compound & space group & method & volume [Å³ per atom] \\
\hline
C$_2$PtU$_2$ & I4/mmm & DFT-LDA & 15 \\
YLuSb2O8 & C2 & GGA-PBEsol & 12 \\
Al$_2$Ga$_2$RhRu$_3$Ta$_4$ & Imm2 & HISS & 15 \\
Co$_3$Ge$_2$Si$_2$ & Cm & HSE06 hybrid DFT & 13 \\
Ag$_2$InS$_4$Tl & I-4 & r2SCAN meta-GGA & 25 \\
Br$_6$GePb$_2$ & P-31m & vdW-DF3-opt1 & 33 \\
Hf2CSn & R3m & GGA-PBEsol & 17 \\
ordered Mg$_{0.5}$Cd$_{0.25}$Hg$_{0.25}$Te$_{0.75}$Se$_{0.25}$ & P1 & PET-OMAD-S (machine-learned potential) & 32 \\
AuCu$_2$La & R3m & GGA-PBEsol & 20 \\
2H-GaSb & - & GGA-PBEsol & 29 \\
AuCuPd$_6$V & Cm & SevenNet-l3i5 (machine-learned potential) & 15 \\
ordered Mg$_{0.5}$Zn$_{0.5}$Ge$_{0.5}$Si$_{0.5}$As$_2$ & I-4 & WC & 24 \\